First-principles data

- beta-zirconium nitride bromide, freestanding sheet, 2 monolayers: DFT (LDA) electron affinity (EA) 4.9 eV